formula, system, method, shortest Ru–Ru bond length [Å], max. Ru-Ru bond distance [Å], d(Ru–N_ads) [Å]
bare (0001)-oriented ruthenium surface, "surface Ru atom (bonded to 9 Ru, and to N of the adsorbate; 0.1 Å above the adsorbate-free surface's top heavy atom) beside intact adsorbed (3-aminopropyl)triethoxysilane, adsorbate coverage of 0.63 per nm²", r2SCAN+rVV10, 2.61, 2.75, 2.24